DFT results

When ordered Co3Al1.5Ga2.5 [No. 6] is calculated with r²SCAN (remark: doubtful), the excess enthalpy over a mechanical mixture of R-3m Co3Ga4 and R-3m Co3Al4 is -8.278 meV/atom.